First-principles data

| Compound | Space group | experiment | Functional | Remark | Result |
|---|---|---|---|---|---|
| Mn2Sn | Fm-3m | - | r2SCAN+rVV10 | - | formation energy per atom 0.08 eV per atom |
| SrGa2S4 | Ama2 | SrGa2S4 (orthorhombic, Fddd): band gap 4.4 eV | r²SCAN | - | calculated E_g 3.18 eV |
| PdCuC | P63/mmc | - | r²SCAN | - | magnetic moment per atom 0.00 μB per atom |
| FeAlO3 | C2/m | - | r2SCAN+U | - | shear modulus μ 75 GPa; Young's modulus 195 GPa |
| PtTiF4 | Cmcm | - | r2SCAN+U | - | formation energy per atom -2.89 eV per atom |
| CuTi2O5 | C2/c | - | r2SCAN+U | - | formation energy per atom -2.62 eV per atom |
| Ti3Fe2Rh3Sn3 | Imm2 | - | r²SCAN | - | K_0 154 GPa |
| DyFe4Si2 | Pnnm | - | r²SCAN | 4f moments left out | largest local moment 2.57 Bohr magnetons; net magnetization 1.08 T; abs((N_↑ − N_↓)/(N_↑ + N_↓)) at E_F 26 %; energy by which FM order is favored over the best competing order 6 meV per magnetic atom |